Simulation summary

HISS run on KNaCu2Te2(11-20) slab in P-3m1, no. 164, 8.8 Å film finished: ionisation energy = 5.09 eV
HSEsol run on InGaCl6, sheet finished: ionisation energy = 8.95 eV
r²SCAN+rVV10 run on Cs2ThI6(10-10) slab in P-3m1, no. 164, 14.5 Å film finished: ionisation energy = 5.80 eV
r²SCAN run on Rb2CdO2(0 0 1) slab in Pbcn, no. 60, 9.4 Å film finished: ionisation energy = 3.28 eV
r²SCAN run on Cd2OSe(1 0 0) slab in Pnma, no. 62, 9.0 Å film finished: ionisation energy = 4.92 eV
GGA-PBEsol run on Ba2MgF6(10-10) slab in P-3m1, no. 164, 19.9 Å film finished: ionisation energy = 5.89 eV
HISS+SOC run on MgHg2SeTe2(0 1 0) slab in Cm, no. 8, 4.5 Å film finished: ionisation energy = 6.09 eV
r²SCAN run on CsLiTeCl6(11-20) slab in P312, no. 149, 6.6 Å film finished: ionisation energy = 6.70 eV
PBEsol+D3 run on Mg2Cd2ZnS5(0 1 0) slab in Cm, no. 8, 4.0 Å film finished: ionisation energy = 6.23 eV
HSEsol run on InGa3PAs3(0 1 0) slab in P1, no. 1, 4.0 Å film finished: ionisation energy = 5.77 eV
HISS+SOC run on MgPb2I6 in C2/m, no. 12, free-standing 2D crystal, 3 layers finished: ionisation energy = 6.67 eV
HSE run on Sr2FeNbO6 in P21/c, (010) surface, 5.6 Å film (remark: not the ground state) finished: ionisation energy = 4.95 eV
rev-vdW-DF2 run on La2SeF2Cl2 in R-3m, no. 166, free-standing 2D crystal, 2 layers finished: ionisation energy = 6.86 eV
r²SCAN run on BiAsSe(1 1 0) slab in Pnma, no. 62, 7.0 Å film finished: ionisation energy = 4.82 eV
LAK run on Mg2Cd3SSe4(11-20) slab in R3m, no. 160, 8.4 Å film finished: ionisation energy = 6.24 eV
GGA-PBEsol run on LiYS2(1 1 0) slab in I41/amd, no. 141, 9.5 Å film finished: ionisation energy = 4.77 eV